DFT results

At the LDA on r2SCAN+rVV10 geometries level, (0001)-oriented wurtzite AlN between short-circuited tantalum-terminated TaC(111) electrodes (film: 8 cation layers, single domain, electrodes: cubic (B1) TaC strained to film, interfaces: abrupt) (remark: the same calculation in HSE06 missed its lab check) shows an n-type SBH (polarization away from the interface) of 2.34 eV, an EC − EF at the interface that the polarisation points towards of 1.56 eV, a hole Schottky barrier height with polarization pointing away from the interface of 1.96 eV and a hole Schottky barrier height with polarization pointing toward the interface of 2.74 eV.

At the HSE06 band edges on the r2SCAN+rVV10 line-up level, a ferroelectric o-phase (Pca21) Hf0.5Zr0.5O2 (111) layer between two grounded Ti (0001) contacts (6 cation layers, ordered alloy, hcp Ti strained to match the film, abrupt interfaces, single domain, polarization referenced to cubic fluorite) (remark: this method missed its lab check; the electrode is strained by up to 7.9%; an electrode reconstructed) shows an n-type SBH (polarization away from the interface) of 1.43 eV, an EC − EF at the interface that the polarisation points towards of 1.56 eV, a hole Schottky barrier height with polarization pointing away from the interface of 4.30 eV and a hole Schottky barrier height with polarization pointing toward the interface of 4.16 eV.

At the HSE06 band edges on the r2SCAN+rVV10 line-up level, a shorted capacitor of tetragonal (P4mm) PbTiO3 (001) between SrO-ended SrRuO3(001) electrodes (17 cation planes thick, ending in TiO2, at -3% biaxial strain, cubic perovskite SrRuO3 strained to fit the film, abrupt single-domain model) (remark: this method missed its lab check; sensitive to spin; carriers spilled into the film in r2SCAN+rVV10, so barriers and fields reflect a pinned band edge, not the interface) shows an n-type SBH (polarization away from the interface) of 2.78 eV, an EC − EF at the interface that the polarisation points towards of -0.06 eV, a hole Schottky barrier height with polarization pointing away from the interface of 0.17 eV and a hole Schottky barrier height with polarization pointing toward the interface of 3.00 eV.

According to PBEsol with a finer k-mesh on r2SCAN+rVV10 geometries, a shorted capacitor of tetragonal (P4mm) KNbO3 (001) between Ru-ended RuAl(001) electrodes (17 cation planes thick, ending in NbO2, CsCl-type RuAl strained to fit the film, abrupt single-domain model) (remark: the same calculation in HSE06 missed its lab check; the electrode is strained by up to 5.8%; sensitive to the k-mesh; carriers spilled into the film in r2SCAN+rVV10, so barriers and fields reflect a pinned band edge, not the interface) has an n-type SBH (polarization away from the interface) of 0.28 eV, an EC − EF at the interface that the polarisation points towards of -0.28 eV, a hole Schottky barrier height with polarization pointing away from the interface of 1.26 eV and a hole Schottky barrier height with polarization pointing toward the interface of 1.82 eV.

According to TASK on r2SCAN+rVV10 geometries, a short-circuited SrMoO3(001)/wurtzite Al0.67Sc0.33N(0001)/SrMoO3(001) capacitor with SrO-terminated electrodes (8 cation planes thick, ordered alloy with zigzag chains of the rarer cation, cubic perovskite SrMoO3 strained to fit the film, abrupt single-domain model) (remark: the same calculation in HSE06 missed its lab check; an electrode reconstructed; sensitive to spin; carriers spilled into the film in r2SCAN+rVV10, so barriers and fields reflect a pinned band edge, not the interface) has an n-type SBH (polarization away from the interface) of 2.41 eV, an EC − EF at the interface that the polarisation points towards of -0.77 eV, a hole Schottky barrier height with polarization pointing away from the interface of 0.50 eV and a hole Schottky barrier height with polarization pointing toward the interface of 3.68 eV.

At the spin-polarized r2SCAN+rVV10 on geometries relaxed without spin level, a shorted capacitor of wurtzite AlN (0001) between O-ended IrO2(101) electrodes (8 cation planes thick, rutile IrO2 strained to fit the film, single domain) (remark: the same calculation in HSE06 missed its lab check; an electrode reconstructed; an interface reacted) shows an n-type SBH (polarization away from the interface) of 3.45 eV, an EC − EF at the interface that the polarisation points towards of 3.03 eV, a hole Schottky barrier height with polarization pointing away from the interface of 1.46 eV and a hole Schottky barrier height with polarization pointing toward the interface of 1.88 eV.

According to TASK on r2SCAN+rVV10 geometries, a short-circuited W(110)/ZrO2(100)/W(110) capacitor with a tetragonal (P42/nmc) film (8 cation planes thick, clamped to the polar phase's lattice, pseudocubic indices, fourfold axis in the plane along the polar phase's long axis, bcc W strained to fit the film, abrupt single-domain model) (remark: the same calculation in HSE06 missed its lab check) has a ΦBn averaged over both interfaces of 1.14 eV and a (Φp,top + Φp,bottom)/2 of 4.21 eV.

At the HSE06 band edges on the r2SCAN+rVV10 line-up level, an MFM capacitor of tetragonal (P4mm) BaTiO3 (001) with its Ru-terminated RuAl(001) top and bottom electrodes shorted (16 cation planes thick, ending in TiO2 below and BaO above, CsCl-type RuAl strained to fit the film, abrupt single-domain model, polarized away from the top interface) (remark: this method missed its lab check; the electrode is strained by up to 5.9%; carriers spilled into the film in r2SCAN+rVV10, so barriers and fields reflect a pinned band edge, not the interface) shows an n-type SBH (polarization away from the interface) of 0.28 eV, an EC − EF at the interface that the polarisation points towards of 0.35 eV, a hole Schottky barrier height with polarization pointing away from the interface of 3.05 eV and a hole Schottky barrier height with polarization pointing toward the interface of 2.99 eV.

At the spin-polarized r2SCAN+rVV10 on geometries relaxed without spin level, tetragonal (P4mm) PbTiO3(001) sandwiched between short-circuited Pd(001) electrodes (17 cation planes thick, ending in PbO, fcc Pd strained to fit the film, abrupt single-domain model) (remark: the same calculation in HSE06 missed its lab check) shows an n-type SBH (polarization away from the interface) of 1.46 eV, an EC − EF at the interface that the polarisation points towards of 0.67 eV, a hole Schottky barrier height with polarization pointing away from the interface of 0.56 eV and a hole Schottky barrier height with polarization pointing toward the interface of 1.35 eV.

According to RPBE on r2SCAN+rVV10 geometries, (0001)-oriented wurtzite Al0.67Sc0.33N between short-circuited ruthenium-terminated RuAl(001) electrodes (8 cation monolayers, alloy ordered with zigzag chains of the minor cation, misfit taken up by straining the CsCl-type RuAl, atomically abrupt interfaces, no domain walls) (remark: the same calculation in HSE06 missed its lab check; the electrode is strained by up to 5.5%) has an n-type SBH (polarization away from the interface) of 1.25 eV, an EC − EF at the interface that the polarisation points towards of 0.66 eV, a hole Schottky barrier height with polarization pointing away from the interface of 1.56 eV and a hole Schottky barrier height with polarization pointing toward the interface of 2.15 eV.

According to PBEsol with a finer k-mesh on r2SCAN+rVV10 geometries, a shorted capacitor of wurtzite Al0.67Sc0.33N (0001) between Al(111) electrodes (12 cation planes thick, ordered alloy with zigzag chains of the rarer cation, fcc Al strained to fit the film, abrupt single-domain model) (remark: the same calculation in HSE06 missed its lab check; an electrode reconstructed) has an n-type SBH (polarization away from the interface) of 0.66 eV, an EC − EF at the interface that the polarisation points towards of 0.84 eV, a hole Schottky barrier height with polarization pointing away from the interface of 2.18 eV and a hole Schottky barrier height with polarization pointing toward the interface of 2.00 eV.

At the r2SCAN+rVV10 level, a shorted capacitor of polar (Pca21) HfO2 (001) between Al(111) electrodes (8 cation planes thick, fcc Al strained to fit the film, abrupt single-domain model, polarization counted from cubic fluorite) (remark: the same calculation in HSE06 missed its lab check; the electrode is strained by up to 7.3%) shows an n-type SBH (polarization away from the interface) of 1.78 eV, an EC − EF at the interface that the polarisation points towards of 1.83 eV, a hole Schottky barrier height with polarization pointing away from the interface of 3.17 eV and a hole Schottky barrier height with polarization pointing toward the interface of 3.12 eV.

At the PBEsol on r2SCAN+rVV10 geometries level, a ferroelectric o-phase (Pca21) Hf0.5Zr0.5O2 (001) layer between two grounded W (110) contacts (t = 8 cation layers, ordered alloy, bcc W strained to film, monodomain, abrupt interfaces, P = 0 for cubic fluorite, +1/2 H per outermost cation at top interface, P down (away from top)) (remark: the same calculation in HSE06 missed its lab check) shows an n-type SBH (polarization away from the interface) of 1.57 eV, an EC − EF at the interface that the polarisation points towards of 1.63 eV, a hole Schottky barrier height with polarization pointing away from the interface of 2.48 eV and a hole Schottky barrier height with polarization pointing toward the interface of 2.42 eV.

According to PBEsol with a finer k-mesh on r2SCAN+rVV10 geometries, a ferroelectric o-phase (Pca21) Hf0.5Zr0.5O2 (001) layer between two grounded Mo (110) contacts (8 cation planes thick, ordered alloy, bcc Mo strained to fit the film, abrupt single-domain model, polarization counted from cubic fluorite, with Ti in place of all the outermost cations at its top interface, polarized away from the top interface) (remark: the same calculation in HSE06 missed its lab check) has an n-type SBH (polarization away from the interface) of 1.09 eV, an EC − EF at the interface that the polarisation points towards of 1.29 eV, a hole Schottky barrier height with polarization pointing away from the interface of 2.96 eV and a hole Schottky barrier height with polarization pointing toward the interface of 2.75 eV.

At the PBEsol with a finer k-mesh on r2SCAN+rVV10 geometries level, a shorted metal-ferroelectric-metal structure of Pca2_1 HfO2(001) with C-terminated TaC(111) as top and bottom electrodes (8 cation planes thick, rock-salt TaC strained to fit the film, single domain, polarization counted from cubic fluorite) (remark: the same calculation in HSE06 missed its lab check; an electrode reconstructed; an interface reacted) shows an n-type SBH (polarization away from the interface) of 2.41 eV, an EC − EF at the interface that the polarisation points towards of 2.81 eV, a hole Schottky barrier height with polarization pointing away from the interface of 2.10 eV and a hole Schottky barrier height with polarization pointing toward the interface of 1.70 eV.

According to PBEsol on r2SCAN+rVV10 geometries, a shorted metal-ferroelectric-metal structure of Pca2_1 ZrO2(111) with N-terminated WN(0001) as top and bottom electrodes (MFM stack with abrupt interfaces, single-domain FE of 6 cation layers, NiAs-type WN strained to the FE lattice, P counted from nonpolar cubic fluorite) (remark: the same calculation in HSE06 missed its lab check; an electrode reconstructed) has an n-type SBH (polarization away from the interface) of 3.15 eV, an EC − EF at the interface that the polarisation points towards of 2.34 eV, a hole Schottky barrier height with polarization pointing away from the interface of 0.58 eV and a hole Schottky barrier height with polarization pointing toward the interface of 1.39 eV.

At the PBEsol with a finer k-mesh on r2SCAN+rVV10 geometries level, a shorted capacitor of tetragonal (P4mm) BaTiO3 (001) between TiC(001) electrodes (16 cation planes thick, ending in TiO2 below and BaO above, rock-salt TiC strained to fit the film, abrupt single-domain model, polarized toward the top interface) (remark: the same calculation in HSE06 missed its lab check; the electrode is strained by up to 8.2%; a band edge may be pinned at the Fermi level) shows an n-type SBH (polarization away from the interface) of 0.70 eV, an EC − EF at the interface that the polarisation points towards of 0.23 eV, a hole Schottky barrier height with polarization pointing away from the interface of 1.12 eV and a hole Schottky barrier height with polarization pointing toward the interface of 1.58 eV.

According to spin-polarized r2SCAN+rVV10 on geometries relaxed without spin, tetragonal (P4mm) BaTiO3(001) sandwiched between short-circuited Cr(001) electrodes (16 cation planes thick, ending in TiO2 below and BaO above, bcc Cr strained to fit the film, single domain, polarized away from the top interface) (remark: the same calculation in HSE06 missed its lab check; an interface reacted; carriers spilled into the film in r2SCAN+rVV10, so barriers and fields reflect a pinned band edge, not the interface) has an n-type SBH (polarization away from the interface) of -0.43 eV, an EC − EF at the interface that the polarisation points towards of 0.02 eV, a hole Schottky barrier height with polarization pointing away from the interface of 2.67 eV and a hole Schottky barrier height with polarization pointing toward the interface of 2.22 eV.

According to PBEsol with a finer k-mesh on r2SCAN+rVV10 geometries, a shorted capacitor of wurtzite AlN (0001) between N-ended HfN(111) electrodes (8 cation planes thick, rock-salt HfN strained to fit the film, abrupt single-domain model) (remark: the same calculation in HSE06 missed its lab check) has an n-type SBH (polarization away from the interface) of 0.78 eV, an EC − EF at the interface that the polarisation points towards of 2.38 eV, a hole Schottky barrier height with polarization pointing away from the interface of 3.48 eV and a hole Schottky barrier height with polarization pointing toward the interface of 1.87 eV.

At the TASK on r2SCAN+rVV10 geometries level, tetragonal (P4mm) BaTiO3(001) sandwiched between short-circuited Pt(001) electrodes (13 cation planes thick, ending in TiO2, fcc Pt strained to fit the film, abrupt single-domain model) (remark: the same calculation in HSE06 missed its lab check; carriers spilled into the film in r2SCAN+rVV10, so barriers and fields reflect a pinned band edge, not the interface) shows an n-type SBH (polarization away from the interface) of 0.34 eV, an EC − EF at the interface that the polarisation points towards of -0.30 eV, a hole Schottky barrier height with polarization pointing away from the interface of 2.26 eV and a hole Schottky barrier height with polarization pointing toward the interface of 2.90 eV.

At the r2SCAN+rVV10 level, a short-circuited LaNiO3(001)/wurtzite AlN(0001)/LaNiO3(001) capacitor with LaO-terminated electrodes (8 cation monolayers, cubic LaNiO3 perovskite epitaxially strained to the film, atomically sharp interfaces, single domain) (remark: the same calculation in HSE06 missed its lab check; an electrode reconstructed; a band edge is near the Fermi level in r2SCAN+rVV10, so carriers may spill into the film) shows an n-type SBH (polarization away from the interface) of 4.59 eV, an EC − EF at the interface that the polarisation points towards of 0.17 eV, a hole Schottky barrier height with polarization pointing away from the interface of 0.18 eV and a hole Schottky barrier height with polarization pointing toward the interface of 4.60 eV.

At the TASK on r2SCAN+rVV10 geometries level, a shorted MIM structure with TiN(001) plates and a (001)-oriented P4mm KNbO3 insulator (17 cation planes thick, ending in NbO2, rock-salt TiN strained to fit the film, abrupt single-domain model) (remark: the same calculation in HSE06 missed its lab check; the electrode is strained by up to 6.0%; sensitive to the k-mesh; carriers spilled into the film in r2SCAN+rVV10, so barriers and fields reflect a pinned band edge, not the interface) shows an n-type SBH (polarization away from the interface) of -0.32 eV, an EC − EF at the interface that the polarisation points towards of -0.36 eV, a hole Schottky barrier height with polarization pointing away from the interface of 2.76 eV and a hole Schottky barrier height with polarization pointing toward the interface of 2.80 eV.

According to PBEsol with a finer k-mesh on r2SCAN+rVV10 geometries, (0001)-oriented wurtzite Al0.67Sc0.33N between short-circuited aluminum-terminated RhAl(001) electrodes (8 cation monolayers, alloy ordered with zigzag chains of the minor cation, misfit taken up by straining the CsCl-type RhAl, atomically abrupt interfaces, no domain walls) (remark: the same calculation in HSE06 missed its lab check; the electrode is strained by up to 5.3%; a band edge may be pinned at the Fermi level) has an n-type SBH (polarization away from the interface) of 0.25 eV, an EC − EF at the interface that the polarisation points towards of 1.25 eV, a hole Schottky barrier height with polarization pointing away from the interface of 2.70 eV and a hole Schottky barrier height with polarization pointing toward the interface of 1.70 eV.

According to HSE06 band edges on the r2SCAN+rVV10 line-up, a shorted MIM structure with TiN(001) plates and a (001)-oriented P4mm BaTiO3 insulator (16 cation planes thick, ending in TiO2 below and BaO above, rock-salt TiN strained to fit the film, abrupt single-domain model, polarized away from the top interface) (remark: this method missed its lab check; the electrode is strained by up to 6.1%; carriers spilled into the film in r2SCAN+rVV10, so barriers and fields reflect a pinned band edge, not the interface; rough, as the potential in the film isn't linear) has an n-type SBH (polarization away from the interface) of -0.10 eV, an EC − EF at the interface that the polarisation points towards of 0.32 eV, a hole Schottky barrier height with polarization pointing away from the interface of 3.44 eV and a hole Schottky barrier height with polarization pointing toward the interface of 3.01 eV.